According to MACE-MPA-0 (machine-learned potential), MoAg (space group R-3m) (remark: without LO-TO splitting) has a maximum zone-center phonon frequency (no LO-TO splitting) of 157 cm^-1. According to PBEsol, InGaAl4N6 (space group P3m1) (at 5 GPa) has a ΔV/V0 of -2.534 %. According to PBE, Pd2Ni2GeSi3 (space group Pm) (-1% biaxial strain in the (001) plane) has an average volume per atom of 14.0 A^3/atom. According to PBE, In4P3Cl3 (space group Cm) has a formation energy per atom of -0.44 eV/atom. At the SevenNet-l3i5 (machine-learned potential) level, vanadium diselenide (VSe2) (space group P-3m1) (remark: doubtful: it includes the strain energy of another functional's geometry) shows a formation energy per atom of -0.64 eV/atom. According to PET-OMat-S (machine-learned potential), MnP-type PtGe (space group Pnma) (remark: without LO-TO splitting) has a maximum zone-center phonon frequency (no LO-TO splitting) of 239 cm^-1. At the HSE06@PBE level, MgZn2S3 (space group P3m1) shows a calculated minimum vertical band gap of 3.512 eV. At the r²SCAN+SOC level, LaOH (space group Fddd) shows a calculated VBM–CBM gap of 2.66 eV. At the PBEsol level, B1 lanthanum arsenide (-3% biaxial strain in the (001) plane, other dimensions held) shows a frequency of the lowest Γ-point optical mode (negative values denote imaginary frequencies) of 112.6 cm^-1. At the PET-OMAD-S (machine-learned potential) level, NaPt3Al (space group P6/mmm) (+2% uniaxial strain along [0001]) shows a strain energy of 4.466 meV per atom and a uniaxial stress (tension positive) of 4.250 GPa. At the HSE06@PBE level, InGaAl2P4 (space group Cm) shows a calculated minimum vertical band gap of 2.346 eV. At the PBE level, a 2D slab of ZrSnTe4 (-0.8% biaxial strain in its plane) shows a work function of 5.18 eV.